At the RPBE-D3(0) on r²SCAN+rVV10 geometries level, one N2 molecule on free-standing graphene with a divacancy whose 4 rim atoms are replaced by O (remark: r2SCAN+rVV10 missed its lab check on the few such cases measured; partly strain, at r2SCAN+rVV10's lattice constant) shows an energy relative to the free gas (at the transition state for passing through) of 4.71 eV and a barrier to pass through the sheet from its physisorption well of 4.83 eV. According to PBEsol, the band of the bend of NH bonded to two Si (2 modes per cell) at the reacting site before the step Mo(CO)6 → Mo(CO)5* + CO on β-Si3N4(0001) with 6.0 NH2 and 6.0 NH per nm² (1.5 nm² cell) (remark: such values missed their lab check in r2SCAN+rVV10) has a harmonic wavenumber (intensity-weighted mean) of 1185 cm-1. At the HSE06 on r²SCAN geometries level, an In atom (bonded to 6 O; 3.94 Å from the defect) at an O vacancy holding two H (charge 0; as two H on metals; the missing O was bonded to 4 In; nearest metals In at 1.9 Å, In at 2.4 Å, In at 2.6 Å, In at 3.5 Å and In at 3.6 Å) in amorphous In-Ga-Zn-O (In:Ga:Zn = 2:1:1) (remark: such values missed their lab check, which had only other elements; a learned potential made the glass; includes a lasting rearrangement of the glass) shows a quadrupole coupling C_Q of ¹¹⁵In of -165 MHz. At the r²SCAN + a Boltzmann size-effect model level, WAlB (space group Cmcm) ((011) top surface, current along [100], single crystal with fully diffuse surfaces) (remark: not checked against measurements; its bulk resistivity comes from a calculation that missed its lab check) shows a square-wire resistivity at 295 K (5 nm wide) of 31.9 μΩ cm, a square-wire resistivity at 295 K (10 nm wide) of 22.0 μΩ cm and a square-wire resistivity at 295 K (20 nm wide) of 16.8 μΩ cm. At the r2SCAN level, an O atom (bonded to 2 In and 1 Ga; 2.96 Å from the defect) at an O vacancy (charge 0; the missing O was bonded to 4 In; nearest metals In at 1.9 Å, In at 2.1 Å, In at 2.2 Å, Ga at 3.3 Å and In at 3.6 Å) in amorphous ternary oxide containing indium and gallium in a mole ratio of 1 to 2 (remark: not checked against measurements; a learned potential made the glass; with the core hole its sign may differ) shows an initial-state O 1s binding-energy shift (relative to its element's mean in the defect-free film) of -0.37 eV and an initial-state O 1s binding-energy shift (relative to the same atom without the defect) of -0.38 eV. According to DD-PBE0 on r²SCAN geometries, an Mo atom inserted into amorphous HfSiO$_{4}$ (q = 0, mean over supercells) (remark: not checked against measurements; a learned potential made the glass; charge or spin leaves the guest in some cells) has a barrier to migrate 10 Å from its lowest site of 2.19 eV. According to RPBE, fcc Rh Σ9 (221)[1$\bar{1}$0] symmetrical tilt grain boundary with Mn impurity (solute coverage of one atom per 0.87 nm²) (remark: the same calculation in r2SCAN missed its lab check) has a segregation energy from a substitutional site in bulk Rh (negative if bound) (most stable site) of -0.08 eV. At the ωB97M-V//ωB97X-D3(BJ) level, the SeOBr⁺ + O dissociation channel of the isolated, rearranged SeO$_{2}$Br⁺ ion (remark: not checked against measurements) shows a dissociation energy at 0 K of 2.83 eV. According to r2SCAN, an O atom (bonded to 3 Ga; 3.24 Å from the defect) at an O vacancy holding one H (charge -1; as H on metal; the missing O was bonded to 1 In, 1 Ga and 2 Zn; nearest metals Zn at 1.4 Å, Ga at 1.6 Å, Zn at 2.3 Å, In at 2.4 Å and Ga at 3.4 Å) in amorphous In-Ga-Zn-O (In:Ga:Zn = 1:3:2) (remark: such values missed their lab check; a learned potential made the glass; it may ionize in a larger cell; metals trap two of the electrons, and in HSE06 such forms are almost never as stable as charge +1) has a quadrupole coupling C_Q of ¹⁷O of 5.49 MHz and a field-gradient asymmetry η of 0.28. According to r²SCAN-D4//ωB97X-D3(BJ), the gas-phase ligand exchange Pt(CH3)2(cod) + AlH3 → PtH(CH3)(cod) + AlH2(CH3) (cod: 1,5-cyclooctadiene) (remark: not checked against measurements; one step's saddle wasn't found in DFT) has a transition-state enthalpy at 298 K (relative to the separated reactants, singlet path, step 1 of 2) of -57.7 kJ/mol. According to r²SCAN+rVV10, the reaction [C4H12NSi]* + Mo(MeCp)(CO)2(NO) → [C4H12NSi]Mo(MeCp)(CO)(NO)* + CO (Mo(MeCp)(CO)2(NO) = dicarbonyl(methylcyclopentadienyl)(nitrosyl)molybdenum) at a full inhibitor layer of bis(dimethylamino)dimethylsilane (bound by SiMe2(NMe2)2 + H* → SiC4H12N* + C2H7N; 1.8 per nm²) on amorphous Al2O3 with 7.2 OH per nm² (1.11 nm² cell) (remark: an unconfirmed saddle; one patch of a glass that a learned potential made; the slab has a lower form) has a Bader charge of the reacting N atom at the transition state of -1.43 e, a Bader charge of the reacting Mo atom at the transition state of 1.54 e and a Bader charge of the reacting C atom at the transition state of 0.97 e. At the r2SCAN level, polar orthorhombic (space group No. 29) Hf$_{0.5}$Zr$_{0.5}$O$_{2}$ co-substituted with La (6.25% of cation sites) and Ti (3.12% of cation sites) plus compensating O-site vacancies (1.56% of O sites) (stress-free, single Zr$_{15}$Hf$_{14}$La$_{2}$TiO$_{63}$ special quasirandom structure, collective polarization reversal through the Pbcm intermediate with oxygen crossing the cation planes) (remark: the same calculation in r2SCAN+rVV10 missed its lab check; real films switch at far lower fields) shows an intrinsic coercive field from the path's steepest slope (forward) of 15.3 MV/cm and an intrinsic coercive field from the path's steepest slope (backward) of 15.2 MV/cm. According to ωB97X-D3(BJ), gaseous SCl⁺ (triplet, cation of: sulfur monochloride) has a S-Cl distance of 1.867 Å. At the transition-state theory with Eckart tunneling on CCSD(T)//ωB97X-D3(BJ) level, the gas-phase reaction of RhCl(CO)$_{2}$ with NH$_{3}$ giving the oxidative-addition product RhH(NH$_{2}$)Cl(CO)$_{2}$ (remark: the same calculation in ωB97M-V missed its lab check on rates; may be far slower at low pressure; the pair may be trapped as a complex; its basis overbinds saddles with such heavy atoms, so the barrier is probably too low) shows a log10 of the rate constant in cm³ molecule⁻¹ s⁻¹ (100 °C, high-pressure limit) of -20.8, a log10 of the rate constant in cm³ molecule⁻¹ s⁻¹ (200 °C, high-pressure limit) of -19.3, a log10 of the rate constant in cm³ molecule⁻¹ s⁻¹ (300 °C, high-pressure limit) of -18.2 and a log10 of the rate constant in cm³ molecule⁻¹ s⁻¹ (400 °C, high-pressure limit) of -17.5. According to BEEF-vdW on rescaled rev-vdW-DF2 geometries, a single Sn_Si defect 0.5 Å beneath the Si-terminated t-MoSi$_{2}$(112) surface (remark: the same calculation in rev-vdW-DF2 missed its lab check on pure metals) has a substitution energy (Sn taken from solid α-Sn, Si returned to solid Si) of 0.17 eV and a segregation energy (from the like site 4.4 Å deep, negative if this site is favored) of -1.82 eV. At the binary-encounter-Bethe (BEB) theory on Hartree-Fock orbitals with an ωB97M-V threshold level, gaseous Al(acac) (name: (acetylacetonato)aluminium) (remark: not checked against measurements) shows a total electron-impact ionization cross section at 50 eV of 15.5 Å², a total electron-impact ionization cross section at 70 eV of 16.4 Å², a total electron-impact ionization cross section at 100 eV of 16.0 Å², a total electron-impact ionization cross section at 200 eV of 12.8 Å², a total electron-impact ionization cross section at 500 eV of 7.61 Å² and a total electron-impact ionization cross section at 1000 eV of 4.63 Å². At the r²SCAN+rVV10 level, polar orthorhombic (Pca21) Hf0.5Zr0.5O2 with Mg on 6.25% of the cation sites and compensating vacancies on 3.12% of the O sites (stress-free, one quasi-random Hf15Zr15Mg2O62 cell, uniform polarization reversal through the tetragonal structure) (remark: this method missed its lab check; the tetragonal structure is distorted; real films switch at far lower fields) shows an intrinsic coercive field from the path's steepest slope (forward) of 10.2 MV/cm and an intrinsic coercive field from the path's steepest slope (backward) of 8.9 MV/cm. At the rev-vdW-DF2 level, the band of the torsion of OH bonded to Hf (mixed with the motion of the slab's own bonds; one mode per cell) at the reacting site before the step O-H* + Hf(OMe)4 → O-Hf(OMe)3* + MeOH on hydroxylated monoclinic HfO$_{2}$($\bar{1}$11) with terminal and bridging OH densities of 2.3 and 2.3 nm⁻² respectively (1.3 nm² supercell) (remark: such values missed their lab check in r2SCAN+rVV10; less sure, as it couples to atoms that were held) shows a harmonic wavenumber of 544 cm-1. At the r2SCAN level, an O atom (bonded to 1 Ga and 3 Zn at 1.86 to 2.22 Å) in amorphous In-Ga-Zn oxide (In:Ga:Zn = 4:2:3) (defect-free, quenched sample 2) (remark: such values missed their lab check; a learned potential made the glass) shows a quadrupole coupling C_Q of ¹⁷O of 3.32 MHz and a field-gradient asymmetry η of 0.64. According to r²SCAN + T-matrix and Boltzmann transport, a C interstitial (C$_{i}$) in Ge (1 × 10²⁰ cm⁻³ defects in the +1 charge state, 1 unpaired electron each, excluding scattering by free carriers) (remark: this method missed its lab check on dopants that give free carriers; leaves out scattering by the defect's spin or reorientation; rough, as its electronic state depends on the k-points) has a reduction of the lattice thermal conductivity at 300 K of 43 % and an added thermal resistivity at 300 K of 12 m K/kW. According to LAK on r²SCAN geometries, an O atom (bonded to 2 Ga and 1 Zn; 2.87 Å from the defect) at interstitial H (charge -1; as H on metal; nearest metals Ga at 1.6 Å, In at 2.5 Å, Zn at 3.3 Å, Zn at 3.3 Å and In at 3.3 Å) in amorphous In-Ga-Zn-O (In:Ga:Zn = 2:2:1) (remark: such values missed their lab check; a learned potential made the glass; usually not the lowest form at this charge) has a quadrupole coupling C_Q of ¹⁷O of -3.47 MHz. According to LAK on r²SCAN geometries, Sb-doped SiGe (F-43m, 6.25% of Si sites substituted, 1.5×10²¹ cm⁻³) (ordered alloy phase, periodic dopants in the neutral charge state, undoped r2SCAN lattice vectors, spin-orbit effects omitted) (remark: the same calculation in HSE06 missed its lab check) has a theoretical change in the band gap on doping (between the host-like band edges) of -0.036 eV. At the harmonic transition-state theory on optB88-vdW//rev-vdW-DF2 level, the decomposition of surface-bound CNH$_{2}$ to surface-bound CNH and hydrogen adatom on W(110) (remark: the same calculation in rev-vdW-DF2 missed its lab check on barriers) shows a log10 of the forward rate constant in s⁻¹ (200 °C) of 2.8, a log10 of the forward rate constant in s⁻¹ (300 °C) of 4.7, a log10 of the forward rate constant in s⁻¹ (400 °C) of 6.1 and a log10 of the backward rate constant in s⁻¹ (300 °C, per site at unit coverages) of -1.2. According to optB88-vdW//rev-vdW-DF2, the (100) face of RuSi (space group #221) (outer planes as cut: Si/Ru/Si/Ru at depths of 0.0/1.5/2.9/4.4 Å) (remark: not checked against measurements) has a work function of 5.50 eV. At the PBE0-D3(BJ)//ωB97X-D3(BJ) level, the gas-phase dissociative electron attachment e⁻ + NbMe → Nb⁻ + CH3 (remark: not checked against measurements; an atom's spin-orbit lowering may be too small) shows a thermochemical threshold energy at 0 K of 1.98 eV. At the HSE06 ΔSCF on r²SCAN geometries level, a Ga atom (with a share of the trapped electrons; neighbours O at 1.85, 1.90 and 1.95 Å; nearest metal In at 2.68 Å; 1.79 Å from the defect) at an O vacancy (charge 0; the missing O was bonded to 1 In, 1 Ga and 2 Zn; nearest metals Ga at 1.8 Å, In at 2.3 Å, Zn at 2.5 Å, Zn at 2.5 Å and Zn at 3.2 Å) in amorphous InGaZnO4 (remark: not checked against measurements; a learned potential made the glass) shows a core-level Ga 2p binding-energy shift (relative to its element's mean in the defect-free film) of 0.09 eV. At the PBEsol + defect scattering theory level, off-center substitutional N at the Si site in LuSi (space group #63) (remark: not checked against measurements) shows a residual resistivity in the dilute limit (averaged over directions) of 58.8 μΩ cm per at.%. According to r2SCAN, O on the N site (ON) in sinoite (Si$_{2}$N$_{2}$O) (charge +1, atom: N with 3 Si at 1.70 to 1.74 Å, 2.8 Å from the defect) has a Bader charge of N (ground state) of -2.30 e and a change in the Bader charge of N (from the perfect crystal) of 0.01 e. At the LC-ωPBE-D3(BJ)/SMD//B3LYP-D4 level, the aqueous cleavage of the Si-O bond of Si(OSiH3)(OH)2-OH (a cluster model of SiO2) by HF with H3O⁺ (3 further explicit waters, etchant at 1 mol/L, its parts already together, an alternative to the lowest path found, associative path) (remark: this method missed its lab check) shows a Gibbs energy barrier at 25 °C (largest rise from the reactants or any minimum reached first) of 74.7 kJ/mol. At the PBE0-D3(BJ) on r²SCAN+rVV10 geometries level, the reaction C=C + HF → C(F)-CH of one molecule with one C=C bond in a-C:H with 36 at.% H (modeled as C$_{96}$H$_{54}$) (at one 1.35 Å bond picked as typical, with the attacked C bonded to 3 C, and the double bond's other C to 1 H and 2 C at angles of 120° and 124° to the bond) (remark: not checked against measurements; the glass is a bond-switching model) shows an energy of the molecule beside the bond before it reacts (relative to the free gas and the empty glass) of -0.31 eV. According to HSE06, ScCuGe (space group #189) (structure optimized with r2SCAN) has a ballistic conductance per area (across the (0001) plane) of 0.155 ×10¹⁵ S/m², a ballistic conductance per area (across the (10-10) plane) of 0.0868 ×10¹⁵ S/m², a ballistic conductance per area (across the (11-20) plane) of 0.0838 ×10¹⁵ S/m² and a ballistic conductance per area (across the (10-11) plane) of 0.139 ×10¹⁵ S/m². According to ωB97X-D3(BJ), the gas-phase abstraction reaction of BBr$_{3}$ with SiH$_{3}$ to give BBr$_{2}$ and SiH$_{3}$Br has a reaction entropy at 298 K and 1 bar of 15.0 J/(mol K) and a zero-point contribution to the reaction enthalpy of 5.7 kJ/mol.